DFT results

compound & space group & case & functional & density of states within about 0.2 eV of the Fermi energy [states/eV per atom] \\
\hline
TaNb₃AsBi₃ & Pmm2 & -1.2% [010] uniaxial strain & r2SCAN+SOC & 0.255 \\